Simulation summary

We ran r2SCAN+rVV10 on scheelite-type AgTcO₄ (space group I4₁/a) and found that its incompressibility is 59 GPa. When cubic ReO₃ is calculated with DFT (PBE), the incompressibility is 244 GPa. In the lab, it shows a bulk modulus of 195.3 GPa (cubic, 293 K, adiabatic, Hill average from single-crystal elastic constants, resonance). When Ta2ZnAl3 (space group P63/mmc) is calculated with DFT (r2SCAN), the incompressibility is 166 GPa. When TmCo₂ScO₆ (space group Pmn2₁) is calculated with DFT (PBE), the incompressibility is 208 GPa.